[DFT (r2SCAN)] Zr4AlGe7 (I-4m2, No. 119): Zr-4d N(E_F) per eV per Zr atom = 0.35, Al-3p N(E_F) per eV per Al atom = 0.10, Ge-4s N(E_F) per eV per Ge atom = 0.012, Ge-4p N(E_F) per eV per Ge atom = 0.094
[DFT (r2SCAN)] RbLi2BN2 (I4/mmm): hole effective mass m_h* in the (001) plane = 3.0 m_0, hole eff. mass (c direction) = 0.64 m_0
[r²SCAN+U] BaVMo2O8 (P-3m1, No. 164): density of states effective mass for electrons = 2.8 m_0, N_C (300 K) = 1.2e+20 cm⁻³, energy separation to the next conduction band of the same spin = 0.00 eV, energy distance to the bottom of the conduction band of opposite spin = 0.10 eV, effective mass (holes) = 2.6 m_0, density-of-states mass m_d* for holes = 3.6 m_0
[DFT (r2SCAN)] RbAgPtF6 (P312): elastic modulus c11 = 44.8 GPa, elastic modulus c12 = 35.3 GPa, elastic modulus c13 = 17.2 GPa, elastic modulus c33 = 19.2 GPa, elastic modulus c44 = 11.4 GPa, elastic modulus c15 = -3.4 GPa
[DFT (r2SCAN)] Ba2Pt6SnSb (C2/m, No. 12): Ba-5d N(E_F) per eV per Ba atom = 0.21, Pt-5d N(E_F) per eV per Pt atom = 0.29, Sn-5s N(E_F) per eV per Sn atom = 0.024, Sn-5p N(E_F) per eV per Sn atom = 0.39, Sb-5s N(E_F) per eV per Sb atom = 0.050, Sb-5p N(E_F) per eV per Sb atom = 0.49
[r²SCAN+U] Ca2FeRhO6 (P-1, No. 2): elastic modulus c11 = 239 GPa, elastic modulus c12 = 135 GPa, elastic modulus c13 = 135 GPa, elastic modulus c22 = 285 GPa, elastic modulus c23 = 132 GPa, elastic modulus c33 = 234 GPa
[DFT (r2SCAN)] YHf2Zr3N6 (C2/m, No. 12): reflectivity for light of wavelength 450 nm = 61 %, reflectivity for light of wavelength 550 nm = 88 %, reflectivity for light of wavelength 633 nm = 92 %, reflectivity for light of wavelength 650 nm = 92 %
[DFT (r2SCAN)] Li4AlIrO6 (C2, No. 5): average Bader volume per Li atom = 2.9 Å³, average Bader volume per Al atom = 3.1 Å³, average Bader volume per Ir atom = 11.2 Å³, average Bader volume per O atom = 12.9 Å³
[r²SCAN shifted to the HSE06 gap] Rb2Th(AsO4)2 (P21/c, No. 14): refractive index n_a at 589 nm = 1.74, index of refraction for b-polarized light (589 nm) = 1.76, index of refraction at 589 nm for light polarized perpendicular to the ab-plane = 1.77
[DFT (r2SCAN)] Cs7O (P-6m2, No. 187): bulk modulus B_0 = 2 GPa
[r²SCAN+rVV10 shifted to the HSE06 gap] CaCl2·4H2O (P-1, No. 2): zero-frequency electronic refractive index = 1.60, ε_∞ = 2.57, index of refraction at 589 nm = 1.62, optical anisotropy Δn in the long-wavelength limit = 0.040, Δn at 589 nm = 0.042, Abbe's number = 58
[r²SCAN+U] YBiNi2O6 (R3): elastic modulus c15 = -5.6 GPa
[DFT (r2SCAN)] Zr4IrC2 (Cmcm, No. 63): average Bader volume per Zr atom = 13.8 Å³, average Bader volume per Ir atom = 28.4 Å³, average Bader volume per C atom = 15.4 Å³
[DFT (r2SCAN)] PtGe3P2 (P1, No. 1): elastic modulus c24 = -28.7 GPa, elastic modulus c25 = -21.5 GPa, elastic modulus c26 = 10.3 GPa, elastic modulus c34 = 12.5 GPa, elastic modulus c35 = 13.3 GPa, elastic modulus c36 = -6.5 GPa
[r²SCAN+U] NiFe2(PO4)2 (P21/c, No. 14): average partial charge on nickel by Bader partitioning = 1.38 e, average partial charge on iron by Bader partitioning = 1.54 e, average partial charge on phosphorus by Bader partitioning = 3.86 e, average partial charge on oxygen by Bader partitioning = -1.52 e
[hybrid DFT (HSE06)] Sr2InNbO6 (Fm-3m): calculated band gap E_g = 5.25 eV
[DFT (r2SCAN)] rocksalt thorium monocarbide: Th 6d orbital occupancy per atom = 2.3, Th 5f orbital occupancy per atom = 0.5, occupied Th 5f band centre relative to E_F = -1.64 eV, C 2p orbital occupancy per atom = 3.1, occupied C 2p band centre relative to E_F = -1.58 eV
[r²SCAN+rVV10] YPSe4 (P21/c, No. 14): distance to the convex hull = 0.0 meV atom⁻¹, crystal binding energy relative to isolated atoms = 4.11 eV/atom, mass density = 4.45 g cm⁻³
[DFT (r2SCAN)] Ti3Mo2Au (P4/mmm, No. 123): Ti 3d orbital occupancy per atom = 2.8, occupied Ti 3d band centre relative to E_F = -1.56 eV, Mo 4d orbital occupancy per atom = 5.5, occupied Mo 4d band centre relative to E_F = -1.72 eV, Au 5d orbital occupancy per atom = 9.6, occupied Au 5d band centre relative to E_F = -5.45 eV
[r²SCAN+rVV10] C13H18N2O4 (P-1, No. 2): N 2p orbital occupancy per atom = 3.9, DOS-weighted average of E − E_VBM over occupied N 2p states = -5.80 eV
[DFT (r2SCAN)] MgNiRh (Imma): reflectivity for light of wavelength 450 nm = 61 %, reflectivity for light of wavelength 550 nm = 64 %, reflectivity for light of wavelength 633 nm = 69 %, reflectivity for light of wavelength 650 nm = 70 %
[DFT (r2SCAN)] CaPtO3 (R-3): enthalpy of formation = -1.72 eV/atom
[DFT (r2SCAN)] YPd2Au5 (Pbam): volume = 17.8 Å³/atom
[DFT (r2SCAN)] Rb2Sr2UO6 (C2/m): shortest U–O distance = 2.09 angstrom, shortest Sr–O distance = 2.49 angstrom, shortest Rb–O distance = 2.90 angstrom
[DFT (r2SCAN)] TaFeAl (Amm2, No. 38): volume = 14.3 Å³/atom
[DFT (r2SCAN)] TiPt2 (Cmcm, No. 63): average Bader volume per Ti atom = 9.0 Å³, average Bader volume per Pt atom = 18.6 Å³
[DFT (r2SCAN)] CaCuZn3 (Cmcm, No. 63): elastic modulus c44 = 30.8 GPa, elastic modulus c55 = 14.4 GPa, elastic modulus c66 = 29.5 GPa
[DFT (r2SCAN)] La2Ru3Si (R-3m, No. 166): ρλ along the worst axis = 17.5 ×10⁻¹⁶ Ω m²
[DFT (r2SCAN)] CaAgF5 (P-1): average partial charge on silver by Bader partitioning = 1.61 e, average partial charge on calcium by Bader partitioning = 1.72 e, average partial charge on fluorine by Bader partitioning = -0.67 e
[DFT (r2SCAN)] Y2CuGa3 (P3m1, No. 156): reflectivity for light of wavelength 450 nm = 50 %, reflectivity for light of wavelength 550 nm = 59 %, reflectivity for light of wavelength 633 nm = 58 %, reflectivity for light of wavelength 650 nm = 56 %
[DFT (r2SCAN)] Tl3BO3 (thallium(I) orthoborate) (P63/m, No. 176): hole effective mass m_h* in the (001) plane = 1.4 m_0, hole eff. mass (c direction) = 1.2 m_0
[r²SCAN+rVV10] Fr2PCl7 (Fm-3m, No. 225): shortest P–Cl distance = 2.19 angstrom, shortest Cl–Cl bond length = 3.06 angstrom, shortest Fr–Cl distance = 3.74 angstrom